orthorhombic Al2ScYN4 (Cmmm, #65) by LDA (remark: doubtful: it includes the strain energy of another functional's geometry) → enthalpy of mixing ΔH_mix from the Cmmm end members YSc3N4 and YAl3N4 166.3 meV per atom
tetragonal CdSiBi2 (I-42d, #122), (110) facet, 11.5 Å film by HSEsol → theoretical min. direct gap 0.655 eV